Computed values

Q: What does r2SCAN give for Rh2RuSc4 (R-3m)?
A: The width of hyperbolic range is 0.00 eV and the mean interband ε2 from 800 to 2500 nm is 45.

Q: What does r2SCAN give for Zn5Ir2Sr5 (C2/m)?
A: The width of hyperbolic range is 0.00 eV and the mean interband ε2 from 800 to 2500 nm is 32.

Q: What does r2SCAN give for ZnAgSb (C2/m)?
A: The width of hyperbolic range is 0.00 eV and the mean interband ε2 from 800 to 2500 nm is 14.

Task: estimate the r2SCAN result for MnMgCu2S4 (I-42m).
Answer: width of hyperbolic range 0.00 eV and mean interband ε2 from 800 to 2500 nm 13

Q: What does r2SCAN give for YIrGa4 (Cmcm)?
A: The width of hyperbolic range is 0.00 eV and the mean interband ε2 from 800 to 2500 nm is 39.

Q: What does r²SCAN+rVV10 give for Sn4BaSb2 (R-3m)?
A: The width of hyperbolic range is 0.00 eV and the mean interband ε2 from 800 to 2500 nm is 35.

Task: estimate the r2SCAN result for Ga2In2MgBa (P-3m1).
Answer: width of hyperbolic range 0.00 eV and mean interband ε2 from 800 to 2500 nm 33

Q: What does r²SCAN+rVV10 give for AuGeTe4 (C2/m)?
A: The width of hyperbolic range is 0.00 eV and the mean interband ε2 from 800 to 2500 nm is 65.

Task: estimate the r2SCAN result for CuSc6P2 (P-62m).
Answer: width of hyperbolic range 0.00 eV and mean interband ε2 from 800 to 2500 nm 23

Q: What does r2SCAN give for MgHf6Rh5 (Immm)?
A: The width of hyperbolic range is 0.00 eV and the mean interband ε2 from 800 to 2500 nm is 50.

Task: estimate the r²SCAN+U+rVV10 result for NiI2F2 (Cmmm).
Answer: width of hyperbolic range 1.02 eV and mean interband ε2 from 800 to 2500 nm 5.6

Q: What does r2SCAN give for Al4Ga5 (I4/mmm)?
A: The width of hyperbolic range is 0.00 eV and the mean interband ε2 from 800 to 2500 nm is 81.

Task: estimate the r2SCAN result for Sc3MgCu8 (P3m1).
Answer: width of hyperbolic range 0.00 eV and mean interband ε2 from 800 to 2500 nm 47

Task: estimate the r2SCAN result for Sn2PtPdBa (P4/nmm).
Answer: width of hyperbolic range 0.00 eV and mean interband ε2 from 800 to 2500 nm 39

Task: estimate the r2SCAN result for Ni2LaGe (P63/mmc).
Answer: width of hyperbolic range 0.00 eV and mean interband ε2 from 800 to 2500 nm 24

Task: estimate the r2SCAN result for Al2IrMg (Cmcm).
Answer: width of hyperbolic range 0.00 eV and mean interband ε2 from 800 to 2500 nm 31

Task: estimate the r2SCAN result for HgPdSm (P-62m).
Answer: width of hyperbolic range 0.00 eV and mean interband ε2 from 800 to 2500 nm 40

Task: estimate the r²SCAN+rVV10 result for TiAgTe3 (P21/m).
Answer: width of hyperbolic range 0.00 eV and mean interband ε2 from 800 to 2500 nm 22

Q: What does r2SCAN give for Ga3Cu2Sc (Immm)?
A: The width of hyperbolic range is 0.00 eV and the mean interband ε2 from 800 to 2500 nm is 43.

Task: estimate the r2SCAN result for V2CSb (P63/mmc).
Answer: width of hyperbolic range 0.00 eV and mean interband ε2 from 800 to 2500 nm 50

Q: What does r2SCAN give for Ag8Mg3Sr3 (Immm)?
A: The width of hyperbolic range is 0.00 eV and the mean interband ε2 from 800 to 2500 nm is 43.

Q: What does r2SCAN give for Zn8MgSc3 (P3m1)?
A: The width of hyperbolic range is 0.00 eV and the mean interband ε2 from 800 to 2500 nm is 51.

Q: What does r2SCAN give for Pt6MgSc5 (Immm)?
A: The width of hyperbolic range is 0.00 eV and the mean interband ε2 from 800 to 2500 nm is 19.

Q: What does r2SCAN give for Zn5Y (P6/mmm)?
A: The width of hyperbolic range is 0.00 eV and the mean interband ε2 from 800 to 2500 nm is 35.